1. Ga-Zn-O in the amorphous phase (Ga:Zn at. ratio 1:2), Ga atom (with a share of the trapped electrons; neighbours O at 1.87, 1.91 and 1.93 Å; nearest metal Zn at 2.51 Å; 1.66 Å from the defect) at an O vacancy (charge 0; the missing O was bonded to 1 Ga and 3 Zn; nearest metals Zn at 1.4 Å, Ga at 1.7 Å, Zn at 1.9 Å, Zn at 2.4 Å and Zn at 3.4 Å): LAK on r2SCAN geometries (remark: such values missed their lab check; a learned potential made the glass) quadrupole coupling C_Q of ⁷¹Ga -16.3 MHz, field-gradient asymmetry η 0.51
2. initially bare α-quartz SiO2(0001), closed by siloxane bridges, after adsorbing 7.0 HCl per nm², removal of one surface atom as H2O(g), 1.44 nm² cell: rev-vdW-DF2//r2SCAN+rVV10 (remark: not checked against measurements; a rebuilt layer, which a real surface needn't reach; an upper bound) removal energy (at the easiest site found, with any ligands taken from the surface) 0.81 eV